Within PBE, HfCo₂PdSi₄ (hafnium cobalt palladium silicide) (#6) is found to have an average volume per atom of 13.9 A^3/atom.